Computed values

## Ta3V (space group Fm-3m), (110) surface, 9.1 Å film
PBEsol+DMFT results
largest persistent d-electron local moment in the paramagnet: 0.741 μ_B
largest instantaneous d-shell magnetic moment: 2.061 μ_B
quasiparticle mass renormalisation: 1.205